Calculated properties

Task: estimate the a learned potential result for amorphous S62Si20Ge18.
Answer: mass density (ρ) 2.182 g/cm³, number density 34.06 atoms/nm³ and mean number of nearest neighbours per atom 2.715

Task: estimate the r²SCAN+rVV10 result for amorphous SiO2-TiO2-La2O3 (molar ratio 60.3:27.9:11.7) (remark: a learned potential made the glass).
Answer: mass density (ρ) 3.654 g/cm³, elastic modulus 77.8 GPa, average number of nearest neighbors per cation 5.03, average bond length d_avg 1.984 angstrom and ΔE_form -3.23 eV per atom

Q: What does r²SCAN+rVV10 give for amorphous La50Hf40Pb5Te5 oxide (remark: a learned potential made the glass)?
A: The mass density (ρ) is 7.472 g/cm³, the elastic modulus is 88.4 GPa, the average number of nearest neighbors per cation is 6.31, the average bond length d_avg is 2.322 angstrom and the ΔE_form is -3.50 eV per atom.

Task: estimate the DFT-r2SCAN result for amorphous Ca70La10Ti20 (remark: a learned potential made the glass).
Answer: mass density (ρ) 2.272 g/cm³, mean number of nearest neighbours 12.3, average bond length d_avg 3.733 angstrom and ΔE_form 0.190 eV per atom

Q: What does r²SCAN+rVV10 give for amorphous Ge35Sb32S33 (remark: a learned potential made the glass)?
A: The mass density (ρ) is 4.644 g/cm³, the elastic modulus is 36.4 GPa, the mean number of nearest neighbours is 3.06, the average bond length d_avg is 2.533 angstrom and the ΔE_form is -0.0494 eV per atom.

Task: estimate the r²SCAN+rVV10 result for amorphous ZnO-SiO2-GeO2 (molar ratio 50:30:20) (remark: a learned potential made the glass).
Answer: mass density (ρ) 4.052 g/cm³, elastic modulus 66.5 GPa, average number of nearest neighbors per cation 4.11, average bond length d_avg 1.833 angstrom and ΔE_form -2.10 eV per atom

Task: estimate the r²SCAN+rVV10 result for amorphous Si25Te50Se25 (remark: a learned potential made the glass).
Answer: mass density (ρ) 4.361 g/cm³, elastic modulus 15.4 GPa, mean number of nearest neighbours 2.53, average bond length d_avg 2.496 angstrom and ΔE_form -0.111 eV per atom

Task: estimate the r²SCAN+rVV10 result for amorphous TiO2-Al2O3 (molar ratio 94.7:5.3) (remark: a learned potential made the glass).
Answer: mass density (ρ) 3.858 g/cm³, elastic modulus 128 GPa, average number of nearest neighbors per cation 5.55, average bond length d_avg 1.932 angstrom and ΔE_form -3.28 eV per atom

Task: estimate the DFT-r2SCAN result for amorphous Zr71Ta19Cu10 (remark: a learned potential made the glass).
Answer: mass density (ρ) 8.252 g/cm³, mean number of nearest neighbours 12.3, average bond length d_avg 3.115 angstrom and ΔE_form 0.118 eV per atom

Task: estimate the r²SCAN+rVV10 result for amorphous Se53As27Sb20 (remark: a learned potential made the glass).
Answer: mass density (ρ) 4.854 g/cm³, elastic modulus 17.2 GPa, mean number of nearest neighbours 2.51, average bond length d_avg 2.540 angstrom and ΔE_form -0.0905 eV per atom

Q: What does DFT-r2SCAN give for amorphous Co45Fe39Hf16 (remark: a learned potential made the glass)?
A: The mass density (ρ) is 9.886 g/cm³, the mean number of nearest neighbours is 12.6, the average bond length d_avg is 2.646 angstrom and the ΔE_form is -0.0328 eV per atom.

Q: What does r²SCAN+rVV10 give for amorphous Se37Sb36S21Ag6 (remark: a learned potential made the glass)?
A: The mass density (ρ) is 4.996 g/cm³, the elastic modulus is 19.7 GPa, the average bond length d_avg is 2.609 angstrom and the ΔE_form is -0.181 eV per atom.

Q: What does r²SCAN+rVV10 give for amorphous Nb2O5-SiO2 (molar ratio 62.6:37.4) (remark: a learned potential made the glass)?
A: The mass density (ρ) is 3.746 g/cm³, the elastic modulus is 67.7 GPa, the average number of nearest neighbors per cation is 5.15, the average bond length d_avg is 1.888 angstrom and the ΔE_form is -2.86 eV per atom.

Task: estimate the DFT-r2SCAN result for amorphous Co80P14C6 (remark: a learned potential made the glass).
Answer: mass density (ρ) 8.138 g/cm³, mean number of nearest neighbours 11.6, average bond length d_avg 2.454 angstrom and ΔE_form 0.0301 eV per atom

Task: estimate the a learned potential result for amorphous S53.5As24Ge11.5Sb11.
Answer: mass density (ρ) 3.328 g/cm³, number density 35.24 atoms/nm³ and mean number of nearest neighbours per atom 2.597

Task: estimate the r²SCAN+rVV10 result for amorphous La70Zr30 oxynitride with 30% N (remark: a learned potential made the glass).
Answer: mass density (ρ) 5.917 g/cm³, elastic modulus 82.2 GPa, average number of nearest neighbors per cation 5.85, average bond length d_avg 2.383 angstrom and ΔE_form -3.00 eV per atom